zircon-type HfSiO4, point defect Fe(Hf), ground-state configuration in each charge state; DD-r2SCAN (remark: not checked against measurements); relaxation volume (charge -1, Fermi level at the valence band top): -2.9 Å³; relaxation volume (charge -1, Fermi level at the conduction band bottom): -6.8 Å³
O vacancy close to the Al0.25Ga0.75N(0001)/Al2O3 interface, 1.7 Å into the amorphous Al2O3 from interface 2, the N face, (000-1), of Al0.25Ga0.75N against Al2O3, total charge +1, reaction: H in the O vacancy → the vacancy + H on a nearby anion; HISS + transition-state theory with a kT/h prefactor (remark: one path at one site in one model; a higher saddle may be missing; the products have a lower arrangement; not checked against measurements); log10 of the zero-point-corrected reverse rate per second (at 125 °C): 5.9; log10 of the zero-point-corrected reverse rate per second (at 400 °C): 9.0
Mg1 O1, point defect Ni(Mg), charge +1, spin 1/2, about D4h symmetry, nucleus: O with 1 Ni at 1.95 Å and 5 Mg at 2.11 to 2.31 Å, 1.95 Å from the atom with the most spin, mean of 4 alike; DD-PBE0 on HSE06 geometries; isotropic ¹⁷O hyperfine coupling a: -7.10 MHz; axial ¹⁷O hyperfine coupling b (A∥ = a + 2b): 4.83 MHz; quadrupole coupling eQVzz/h of ¹⁷O: -5.64 MHz; net spin on the atom (in its Voronoi cell): -0.040 electrons
Ge-Ge bond oxidation by ClO⁻ in water (Ge cluster model GeH(OH)2-GeH3), 3 extra explicit H2O, [etchant] = 1 M, multistep oxidation pathway; PBE0-D3(BJ)/SMD//B3LYP-D4 (remark: this method missed its lab check); Gibbs energy of the reactant complex relative to the separated reactants (25 °C): 19.1 kJ/mol; Gibbs energy of the intermediate relative to the separated reactants (adduct, 25 °C): 39.3 kJ/mol; Gibbs energy of the second transition state relative to the separated reactants (Ge-O forms, Ge-Ge breaks and O-Cl breaks, 25 °C): 72.7 kJ/mol; Gibbs energy of the product complex relative to the separated reactants (25 °C): -331.2 kJ/mol
lone In atom on free-standing graphene with a single C vacancy, strained by +4% biaxially, saddle-point geometry for through-sheet diffusion; r2SCAN+rVV10; distance from the sheet's mid-plane: 0.01 Å; Bader charge of In: 1.24 e; Hirshfeld moment of In: 0.07 μB; net spin moment: 1 μB; shortest In-C distance: 1.91 Å; deformation energy of the sheet: 1.77 eV
α-cristobalite SiO2(101) with 4.9 single silanols per nm², C atom (in a molecule with no bond to the surface; bonded to H, 2 C and Hf; one of 8 alike) of intact adsorbed Hf(MeCp)2Me(OMe), coverage 0.61 per nm²; PBEsol ΔSCF on r2SCAN+rVV10 geometries (remark: not checked against measurements); core-level C 1s binding-energy shift (relative to C bonded to H, 2 C and Hf in gaseous Hf(MeCp)2Me(OMe), a mean over 8 such atoms): 0.14 eV
MgZn7Se8 in F-43m, K on Zn's site, an ordered alloy, on the 4b site with 4 Se neighbours at a mean 2.47 Å; HSE06 (remark: a lower state may be missing; a further charge may be stable; not checked against measurements); highest stable charge: 1 e; lowest stable charge: -1 e
a-Ga-Zn-O (cation ratio Ga:Zn = 1:1), O atom (neighbours Zn at 1.89 Å (which has 3 O), Zn at 1.91 Å (3 O), Zn at 1.95 Å (4 O), Zn at 2.13 Å (4 O); 2.73 Å from the defect) at an O vacancy (charge +2; the missing O was bonded to 1 Ga and 2 Zn; nearest metals Ga at 2.3 Å, Zn at 2.4 Å, Zn at 2.9 Å, Ga at 2.9 Å and Ga at 3.1 Å); r2SCAN ΔSCF (remark: not checked against measurements; a learned potential made the glass; without the cell's charged background, about 0.2 eV higher per unit of positive charge); core-level O 1s binding-energy shift (relative to its element's mean in the defect-free film): 0.10 eV
the reaction Al(CH3CH(CH2)CH3)3F* → Al(CH3CH(CH2)CH3)3* + F* on Al-terminated D023-ZrAl3(110); rev-vdW-DF2 (remark: this method missed its lab check; only an estimate, as no saddle converged; a reactant or product has no intact minimum); activation barrier from the adsorbed reactant: 0.80 eV
hydroxylated α-Al2O3(0001) (15.3 bridging OH/nm²), band of the O-H stretch of weakly hydrogen-bonded OH bonded to two Al (the lower in wavenumber of 2 such; one mode per cell) at the reacting site before the step O-H* + O-SiMe2(NMe2)* → (O)2SiMe2* + HNMe2 (earlier: SiMe2(NMe2)2 binds at O-H and loses NMe2 as HNMe2), lateral cell size 1.4 nm²; rev-vdW-DF2; mean length of the stretching bonds: 0.968 Å
Mo in Im-3m, No. 229, decohesion at a (100) layer of rhodium atoms substituting for molybdenum, Rh coverage 2.52 atoms nm⁻² or 1 per 4 primitive 1×1 cells, no net cell charge, cleavage through a 1.58 Å interlayer gap; r2SCAN (remark: r2SCAN probably overstates the clean faces' magnetism); largest atomic magnetic moment (at a rigid opening of 2.2 Å): 0.62 μB; largest atomic magnetic moment (rigidly separated, far apart): 0.69 μB
saddle point for S migration into the Ru(10-10) surface, θ = 1.4 S atoms nm⁻², between the preferred surface site and the preferred subsurface site 2.15–4.3 Å deep; rev-vdW-DF2 (remark: the saddle leads to a state with a displaced host atom); height of S above the clean surface's top atoms: -3.22 Å; distance from S to the nearest Ru: 2.09 Å; Bader charge of S: -0.38 e
the aqueous cleavage of the Ge-Si bond of Ge(SiH3)2(OH)-SiH3 (a cluster model of SiGe) by F⁻ with NH4⁺, 3 further explicit waters, etchant at 1 mol/L, its parts already together, direct path with no adduct; ωB97M-V/SMD//B3LYP-D4 (remark: this method missed its lab check; the change with temperature is unreliable; rough, as its top isn't a saddle; ωB97M-V's barriers for Ge and SiGe are far above those from measured etch rates); Gibbs energy barrier at 80 °C (largest rise from the reactants or any minimum reached first): 154.2 kJ/mol; log10 of the Eyring rate per bond in s⁻¹ (80 °C, 1 mol/L of preassociated etchant): -9.9
breaking of the Ti-O bond by H3PO4(aq) in titanium silicate modeled as the cluster Ti(OSiH3)2(OH)-OSiH3, 3 addl. explicit H2O, 1 M etchant, alt. path (not lowest found), ligand association at the metal first; PBE0-D3(BJ)/SMD//B3LYP-D4 (remark: this method missed its lab check; rough, as a constrained structure stands in for a saddle; the metal has fewer neighbors than in many solids, so may react far more easily than its film; the metal may hold too few waters; ωB97M-V's barriers on metals are below measured ones; forms with a further bridge, which can be much lower, were left out); Gibbs energy barrier at 25 °C (largest rise from the reactants or any minimum reached first): 36.8 kJ/mol
V_O in a-In-Ga-Sn-O (In:Ga:Sn = 1:1:1); HISS (remark: a learned potential made the glass; not checked against measurements); standard deviation over sites of the lowest single-hop barrier (charge +2, the vacancy moves): 0.42 eV
the reaction SiH4* → SiH3* + H* on Ni/Si-terminated NiSi(111) precovered with 1.3 iPr-amd per nm², 1.54 nm² cell, iPr-amd: N,N'-diisopropylacetamidinate; rev-vdW-DF2 (remark: this method missed its lab check on clean surfaces' barriers; any barrier to entering the layer is left out; no saddle was found on the path); energy of the proposed path's top relative to the gas-phase reactant: -0.17 eV